* Ca3ZnAl3In2 [P-62m]: LDA (remark: doubtful: it includes the strain energy of another functional's geometry) ΔEf -0.36 eV per atom
* TiNi2Si2 [I4/mmm]: HSEsol volume per atom 12.3 Å^3/atom